Calculated properties

Compound; Symmetry; System; Functional; Remark; Result
saddle point for N migration into the Ru(0001) surface; -; the most weakly bound atom of an adsorbed layer of 5.2 N atoms/nm² (3 per cell), with the others left on the surface, between its most stable site up to 2.15 Å deep and that 2.15 to 4.3 Å deep; rev-vdW-DF2; -; "maximum displacement d_max of any host atom in response to all N in the supercell 0.30 Å; lattice distortion energy of the host per cell, induced by all N atoms together 2.72 eV"
α-quartz SiO2(0001) with 9.7 geminal silanols per nm²; -; etch step (*O)2SiF2 + H2O(g) + H2O(g) → (*O)SiF2(OH) + *OH + H2O(g) (H2O breaking the Si-O back bond, with a second H2O as the proton's relay), 1.44 nm² cell; rev-vdW-DF2//r2SCAN+rVV10; "not checked against measurements; a better way to the gas may need less"; energy required to desorb the volatile reaction product 0.58 eV
a-Al₂O₃ with F coverage of 7.2 nm⁻²; -; "O atom (bonded to 2 H, and to Al of the surface; donating an H bond to F) of intact adsorbed H2O, coverage 0.90 per nm²"; HSE06 ΔSCF on r2SCAN+rVV10 geometries; "its lab check passed, but had no case like this; one small patch, and a learned potential made the glass; the surface is metastable, as it has a lower form; a bond of the surface opens"; "O 1s core ionization energy (relative to the vacuum level of the surface with no adsorbate, calibrated using one experimental peak) 541.73 eV; E_B(O 1s) − E_B(substrate O 1s) 4.01 eV"
isolated neutral B–As atom pair; -; lowest electronic state found, spin-unrestricted; scalar-relativistic r2SCAN; -; "difference between the numbers of majority- and minority-spin electrons at 0.9 Å 0.00; difference between the numbers of majority- and minority-spin electrons at 1 Å 0.00; difference between the numbers of majority- and minority-spin electrons at 1.1 Å 0.00; difference between the numbers of majority- and minority-spin electrons at 1.2 Å 0.00; difference between the numbers of majority- and minority-spin electrons at 1.3 Å 0.00; difference between the numbers of majority- and minority-spin electrons at 1.4 Å 0.00"
an adatom of Bi on free-standing monolayer 1T-PtS2; -; -; rev-vdW-DF2; "depends on the cell's size; not checked against measurements"; energy of formation when neutral, from solid bismuth 1.61 eV
gaseous VF5; -; name: vanadium pentafluoride; ωB97M-V//ωB97X-D3(BJ); "not checked against measurements; probably too low, as the hole spreads too widely"; vertical IP 14.94 eV
gas-phase dissociation AlH2(nBu)⁺ → AlH(nBu) + H⁺; -; -; ωB97M-V//ωB97X-D3(BJ); not checked against measurements; E_diss at 0 K 8.57 eV
the gas-phase dissociative ionization e⁻ + TeCl(NHMe) → TeCl⁺ + NHMe + 2 e⁻; -; -; CCSD(T)//ωB97X-D3(BJ); not checked against measurements; thermodynamic threshold energy at 0 K 11.06 eV
amorphous Ga-Zn mixed oxide with a molar Ga-to-Zn ratio of 1:1; -; Zn atom (bonded to 4 O at 1.94 to 2.03 Å), defect-free, quenched sample 1; r2SCAN with semicore states; "such values missed their lab check; a learned potential made the glass; the sign means little, as η is near 1"; zinc-67 quadrupolar coupling C_Q -17.7 MHz
Hf(HN(CH3)2)(N(CH3)2)2(NH2) adsorbed on Hf/N-terminated HfN(100); -; -; r2SCAN+rVV10//rev-vdW-DF2; "the same calculation in rev-vdW-DF2 missed its lab check; the program warned about an electronic state"; formation energy w.r.t. Hf(s) + CH₄(g) + NH₃(g) + H₂(g) 0.55 eV
Ca3Pd2; R-3; -; r2SCAN; -; "a_hex 8.919 Å; hexagonal lattice constant c 16.890 Å"
Nb substitutional at the Hf site of freestanding single-layer 1T-HfS₂; -; -; r2SCAN+rVV10; "a lower bound, as the guest's own compounds aren't counted; not checked against measurements"; "defect formation energy in the neutral charge state, Hf-rich limit, bulk bcc Nb as the Nb reservoir 2.43 eV; defect formation energy in the neutral charge state, S-rich limit, bulk bcc Nb as the Nb reservoir -2.78 eV"